amorphous In-Ga-Zn oxide (In:Ga:Zn = 3:2:1), In atom (bonded to 6 O at 2.08 to 2.40 Å), defect-free, quenched sample 7
functional: LAK on r2SCAN geometries
remark: such values missed their lab check, which had only other elements; a learned potential made the glass
indium-115 quadrupolar coupling C_Q: -230 MHz

a-InGaO (In:Ga = 3:1), In atom (bonded to 6 O; 3.70 Å from the defect) at an O vacancy holding one H (charge +1; as H on metal; the missing O was bonded to 3 In and 1 Ga; nearest metals In at 2.1 Å, Ga at 2.2 Å, In at 2.2 Å, In at 2.5 Å and In at 3.4 Å)
functional: LAK on r2SCAN geometries
remark: such values missed their lab check, which had only other elements; a learned potential made the glass
indium-115 quadrupolar coupling C_Q: 163 MHz

a-InGaO (In:Ga = 2:1), In atom (bonded to 5 O; 3.74 Å from the defect) (the lower in coupling of 2 such) at an O vacancy holding two H (charge 0; as two H on metals; the missing O was bonded to 2 In and 1 Ga; nearest metals Ga at 1.9 Å, In at 2.0 Å, In at 2.1 Å, In at 3.4 Å and In at 3.8 Å)
functional: HSE06 on r2SCAN geometries
remark: such values missed their lab check, which had only other elements; a learned potential made the glass; the structure isn't a minimum in HSE06; includes a lasting rearrangement of the glass
indium-115 quadrupolar coupling C_Q: -383 MHz

a-InZnO (In:Zn = 2:1), In atom (bonded to 5 O at 2.07 to 2.30 Å), pristine structure from quench run 4
functional: LAK on r2SCAN geometries
remark: such values missed their lab check, which had only other elements; a learned potential made the glass
indium-115 quadrupolar coupling C_Q: 101 MHz

amorphous In-Ga-Zn oxide (In:Ga:Zn = 10:1:1), In atom (bonded to 6 O at 2.08 to 2.38 Å), defect-free, quenched sample 6
functional: LAK on r2SCAN geometries
remark: such values missed their lab check, which had only other elements; a learned potential made the glass
indium-115 quadrupolar coupling C_Q: -237 MHz

a-InZnO (In:Zn = 1:2), In atom (bonded to 5 O and 1 H; to 6 O without the defect; 1.95 Å from the defect) at interstitial H (charge -1; as H on metal; nearest metals Zn at 1.7 Å, In at 2.0 Å, Zn at 2.7 Å, In at 2.8 Å and Zn at 2.9 Å)
functional: r2SCAN meta-GGA
remark: such values missed their lab check, which had only other elements; a learned potential made the glass; usually not the lowest form at this charge; includes a lasting rearrangement of the glass
indium-115 quadrupolar coupling C_Q: 106 MHz
quadrupolar asymmetry: 0.43